PtHfSi2(010) surface [Pmn2_1, No. 31], t_film = 22.8 Å by DFT (PBE) -> density of states within about 0.2 eV of the Fermi energy 0.362 states/eV per atom
CaF2-type CoSi2 by WC -> density of states within about 0.2 eV of the Fermi energy 0.354 states/eV per atom, average electron speed at the Fermi level 7.343 10⁵ m/s
TiAl4 [R-3m], (11-20) surface, 5.9 Å film by DFT (PBEsol) (remark: doubtful) -> density of states within about 0.2 eV of the Fermi energy 0.720 states/eV per atom
WAlCN(11-20) surface [P3m1, No. 156], t_film = 4.7 Å by DFT (PBE) -> density of states within about 0.2 eV of the Fermi energy 0.433 states/eV per atom
Fe3Ge(111) surface [Pm-3m, No. 221], t_film = 4.1 Å by revPBE -> density of states within about 0.2 eV of the Fermi energy 1.003 states/eV per atom, spin polarization ratio near the Fermi energy -56.63 %, maximum local spin moment 2.354 Bohr magnetons
ReMoS4 [Pm, No. 6] by DFT-LDA -> density of states within about 0.2 eV of the Fermi energy 0.458 states/eV per atom
L12 PtCu3 by RPBE -> density of states within about 0.2 eV of the Fermi energy 0.433 states/eV per atom
Ti, (10-10)-cut slab, roughly 11 Å in thickness, outermost Ti sites occupied by Nb by WC -> density of states within about 0.2 eV of the Fermi energy 1.325 states/eV per atom
Si2CGe(11-20) surface [R3m, No. 160], t_film = 8.4 Å by DFT (PBEsol) -> density of states within about 0.2 eV of the Fermi energy 0.284 states/eV per atom
InN, (110)-cut slab, roughly 8 Å in thickness, outermost In sites occupied by Ga by DFT (PBEsol) -> density of states within about 0.2 eV of the Fermi energy 0.288 states/eV per atom
rocksalt BiY(001) surface, t_film = 6.3 Å by DFT (PBEsol) (remark: doubtful) -> density of states within about 0.2 eV of the Fermi energy 0.118 states/eV per atom
AlCo2Fe3 [P4/mmm, No. 123] by DFT (PBE) -> density of states within about 0.2 eV of the Fermi energy 0.767 states/eV per atom, spin polarization ratio near the Fermi energy -54.30 %, maximum local spin moment 2.734 Bohr magnetons
AlSc3, (111)-cut slab, roughly 10 Å in thickness, outermost Sc sites occupied by Mg by DFT (PBEsol) -> density of states within about 0.2 eV of the Fermi energy 1.010 states/eV per atom
WTa, (010)-cut slab, ~9 Å slab cut parallel to {110} of the cubic parent structure, with Ti occupying the outermost Ta sites by DFT (PBE) -> density of states within about 0.2 eV of the Fermi energy 1.352 states/eV per atom
Ni2Fe3(110) surface [I4/mmm, No. 139], t_film = 7.1 Å by DFT (PBEsol) -> density of states within about 0.2 eV of the Fermi energy 1.069 states/eV per atom, spin polarization ratio near the Fermi energy -67.33 %, maximum local spin moment 2.951 Bohr magnetons
WSi2, (101)-cut slab, approximately 9 Å thick by r2SCAN meta-GGA -> density of states within about 0.2 eV of the Fermi energy 0.407 states/eV per atom
ordered Hf0.5Ti0.5Si(010) surface [P2_1/m, No. 11], t_film = 5.5 Å by DFT (PBEsol) -> density of states within about 0.2 eV of the Fermi energy 0.523 states/eV per atom
SnHfSe4 [P2/m, No. 10], 2D sheet, 2-layer slab by r2SCAN+D3(BJ) -> density of states within about 0.2 eV of the Fermi energy 0.168 states/eV per atom
ordered Hf0.5Ti0.5B(100) surface [Pmn2_1, No. 31], t_film = 7.8 Å by DFT (PBE) -> density of states within about 0.2 eV of the Fermi energy 0.572 states/eV per atom
NiPtRu2(010) surface [Cm, No. 8], t_film = 4.0 Å by DFT (PBE) -> density of states within about 0.2 eV of the Fermi energy 1.694 states/eV per atom
IrMn3(0001) surface [P6_3/mmc, No. 194], t_film = 6.0 Å by WC (remark: doubtful) -> density of states within about 0.2 eV of the Fermi energy 1.671 states/eV per atom
hcp Zn(0001) surface, t_film = 21.6 Å by r2SCAN meta-GGA -> density of states within about 0.2 eV of the Fermi energy 0.171 states/eV per atom
Mo2W(010) surface [Fmmm, No. 69], t_film = 8.9 Å by DFT (PBE) -> density of states within about 0.2 eV of the Fermi energy 0.907 states/eV per atom
NbScB2 [Pmn2_1, No. 31] by DFT (PBE) -> density of states within about 0.2 eV of the Fermi energy 0.592 states/eV per atom